Computed values

crystal  symmetry  system  functional  remark  total energy with respect to the R3m structure [meV/atom]
2H-SiC  P63mc  started as wurtzite  vdW-DF-C09  doubtful: it includes the strain energy of another functional's geometry  4.90